First-principles data

formula & symmetry & case & functional & remark & result \\
\hline
h-BN & P63/mmc & La on B's site & DD-RSH-CAM & this charge state isn't settled & distance from the La atom to its nearest neighbour, N (charge -1) 2.23 Å; displacement of the La atom from the lattice site (charge -1) 1.15 Å; distance from the La atom to its nearest neighbour, N (charge -2) 2.29 Å; displacement of the La atom from the lattice site (charge -2) 1.24 Å \\
wurtzite InN & P63mc & La on In's site & DFT-r2SCAN & - & distance from the La atom to its nearest neighbour, N (charge 0) 2.35 Å; displacement of the La atom from the lattice site (charge 0) 0.03 Å \\
Al$_{7}$BN$_{8}$ & Cm & La$_{B}$ defect, alloy with ordered site occupancies & DD-RSH-CAM & this charge state isn't settled & distance from the La atom to its nearest neighbour, N (charge -2) 2.29 Å; displacement of the La atom from the lattice site (charge -2) 0.07 Å \\
beta-Si$_{3}$N$_{4}$ & - & La$_{Si}$ defect & DFT-HSE06 & this charge state isn't settled & distance from the La atom to its nearest neighbour, N (charge -2) 2.32 Å; displacement of the La atom from the lattice site (charge -2) 2.22 Å \\
Ta3N5 & Cmcm & La on Ta's site, on the 8f site with 6 N neighbours at a mean 2.09 Å & DFT-r2SCAN & - & distance from the La atom to its nearest neighbour, N (charge +4) 2.16 Å; displacement of the La atom from the lattice site (charge +4) 1.70 Å; distance from the La atom to its nearest neighbour, N (charge 0) 2.33 Å; displacement of the La atom from the lattice site (charge 0) 0.55 Å; distance from the La atom to its nearest neighbour, N (charge -2) 2.18 Å; displacement of the La atom from the lattice site (charge -2) 0.29 Å \\